Simulation summary

r2SCAN+D3(BJ) gives a sheet of As2Te3 an electron affinity of 4.24 eV.
DFT (r2SCAN) gives the (110) surface of Tl2ReCl2Br4 in C2/m (5.7 Å film) (remark: not the ground state) an electron affinity of 4.58 eV.